DFT results

Hf6Ta4AlGaC4 in Cm / DFT (PBEsol) / theoretical density: 12.78 g/cm^3 / nearest-neighbor distance averaged over all atoms: 2.397 Å / length of lattice vector a: 29.80 Å / unit-cell edge length b: 3.151 Å / c: 5.457 Å / lattice parameter β (conventional cell): 100.5 °
ordered Mg0.375Cd0.375Zn0.25O in C2/m, #12, In_Zn center, 1 in every 4 substituted / HSE06 hybrid DFT / computed largest energy gap near the Fermi level: 2.269 eV / computed energy of the lowest unoccupied state relative to the highest occupied state: 0.000 eV